First-principles data

Within HSE06@PBE, a (110) surface slab of H2KNa (about 10 Å thick ({100} on the underlying cubic axes), with Tl for the outermost K) is found to have a theoretical lowest direct band-gap energy E_dir of 2.190 eV.
BrCl2ISr2 in No. 160 was studied in PET-MAD-S 1.6 (machine-learned potential), where its volume equals 34.4 Å³ per atom.
The (110) surface of B2 RuAl in Pm-3m (12.6 Å film) was studied in DFT-PBEsol, where its work function φ equals 4.80 eV.
The (010) facet of CaGa2Pb2Zr in No. 38 (6.5 Å film) was studied in DFT-PBE, where its surface energy σ equals 0.75 J/m2.
Within r2SCAN+rVV10, NbSSeTaTe2 in No. 156 is found to have a density of electronic states g(E) within roughly 0.4 eV on either side of the Fermi level of 0.699 states/eV per atom.
Ti substituting for In (TiIn) (site 4 of 4) in AlIn2Sb3 in No. 8 (25% Ti) was studied in DFT-PBE, where its total magnetic moment per cell equals 1 Bohr magnetons and its largest local magnetic moment (spin contribution) equals 0.713 Bohr magnetons.
The (010) facet of AlGa3N3P in No. 8 (6.7 Å film) was studied in DFT (LDA), where its theoretical lowest direct band-gap energy E_dir equals 1.577 eV.
Within DFT-PBEsol, the (001) facet of marcasite-type As2Ni (8.8 Å film) is found to have a mean nearest-neighbour distance of 2.277 Å, a distance between the top and bottom atomic planes of the slab of 6.927 Å and a shortest interatomic contact of 2.244 Å.